{"formula": "WMoSe4", "sg": "P-6m2, No. 187", "case": "-0.75% uniaxial deformation along [0001]", "xc": "PBE+D3(BJ)", "average lateral strain [%]": 0.047}
{"formula": "tetragonal zirconium oxide", "case": "+3.6% uniaxial deformation along [110]", "xc": "PBEsol", "average lateral strain [%]": -0.625}
{"formula": "gadolinium oxyselenide", "sg": "P-3m1, No. 164", "case": "-1.2% uniaxial deformation along [0001]", "xc": "PBE", "average lateral strain [%]": 0.337}
{"formula": "NbSi4C5", "sg": "I-4m2, No. 119", "case": "-0.5% uniaxial deformation along [001]", "xc": "PBE", "average lateral strain [%]": 0.153}
{"formula": "Cs3BiSbBr9", "sg": "P3m1", "case": "-2.4% uniaxial strain along [1-100]", "xc": "PBE", "average lateral strain [%]": 0.685}
{"formula": "AlBN2", "sg": "P3m1, No. 156", "case": "-3% uniaxial deformation along [11-20]", "xc": "PBEsol", "average lateral strain [%]": 0.834}
{"formula": "CuAu-I ordered InGaAs2", "sg": "P-4m2", "case": "+1% uniaxial strain along [110]", "xc": "PBEsol", "average lateral strain [%]": -0.343}
{"formula": "cupric fluoride", "sg": "Pbca, No. 61", "case": "+1% uniaxial deformation along [100]", "xc": "r²SCAN+D3(BJ)", "average lateral strain [%]": -0.412}
{"formula": "CoAg", "sg": "P-6m2", "case": "-2% uniaxial strain along [11-20]", "xc": "PBE", "average lateral strain [%]": 0.639}
{"formula": "LiMg6GaO8", "sg": "P4/mmm, No. 123", "case": "-2% uniaxial deformation along [110]", "xc": "PBE", "average lateral strain [%]": 0.372}
{"formula": "InGaPAs", "sg": "P3m1, No. 156", "case": "-2% uniaxial deformation along [0001]", "xc": "PBE", "average lateral strain [%]": 0.400}
{"formula": "SnHfO4", "sg": "P-42_1m, No. 113", "case": "+3% uniaxial deformation along [110]", "xc": "r2SCAN", "average lateral strain [%]": -0.402}
{"formula": "21R-carborundum", "case": "+1.5% uniaxial deformation along [0001]", "xc": "PBE", "average lateral strain [%]": -0.120}
{"formula": "MgCu2SnTe4", "sg": "I-4, No. 82", "case": "-1.5% uniaxial deformation along [001]", "xc": "PBEsol", "average lateral strain [%]": 0.592}
{"formula": "CdMgSSe", "sg": "P3m1", "case": "+0.5% uniaxial strain along [1-100]", "xc": "PBE", "average lateral strain [%]": -0.170}
{"formula": "Ti5Al2C3", "sg": "R-3m", "case": "-1% uniaxial strain along [0001]", "xc": "PBE", "average lateral strain [%]": 0.168}
{"formula": "TaMoC2", "sg": "P4/mmm, No. 123", "case": "-1% uniaxial deformation along [110]", "xc": "PBE", "average lateral strain [%]": 0.180}
{"formula": "TiSi3O8", "sg": "R3m, No. 160", "case": "-3% uniaxial deformation along [1-100]", "xc": "PBEsol", "average lateral strain [%]": 1.039}
{"formula": "NbMoN2", "sg": "P-3m1, No. 164", "case": "-2% uniaxial deformation along [0001]", "xc": "PBE", "average lateral strain [%]": 0.521}
{"formula": "Sn2GeSi", "sg": "P3m1, No. 156", "case": "+3% uniaxial deformation along [0001]", "xc": "PBE", "average lateral strain [%]": -0.920}
{"formula": "silver antimony diselenide", "sg": "P4/mmm, No. 123", "case": "-0.75% uniaxial deformation along [110]", "xc": "r2SCAN", "average lateral strain [%]": 0.170}
{"formula": "WReO6", "sg": "P4/mmm", "case": "+2% uniaxial strain along [001]", "xc": "PBEsol", "average lateral strain [%]": -0.137}
{"formula": "δ-tungsten mononitride", "case": "-1.6% uniaxial deformation along [1-100]", "xc": "PBE", "average lateral strain [%]": 0.408}
{"formula": "VNb2TaC4", "sg": "R3m, No. 160", "case": "+0.5% uniaxial deformation along [0001]", "xc": "PBE", "average lateral strain [%]": -0.128}